PET-OMat-S (machine-learned potential) predicts that In4Al4N5P3 (Pm, No. 6) has a softest optical mode frequency at q = 0 (negative if unstable) of 56.78 1/cm.
DFT (PBEsol) gives ordered Ga0.5Al0.5Sb (R3m, No. 160) (-2.4% equibiaxial strain in (0001)) a softest optical mode frequency at q = 0 (negative if unstable) of 42.99 1/cm.
PET-OMat-S (machine-learned potential) predicts that Lu3Sc5S (P-62m, No. 189) has a softest optical mode frequency at q = 0 (negative if unstable) of 60.37 1/cm.
DFT (PBEsol) gives NaCuHfN2 (P-4m2, No. 115) a softest optical mode frequency at q = 0 (negative if unstable) of 77.08 1/cm.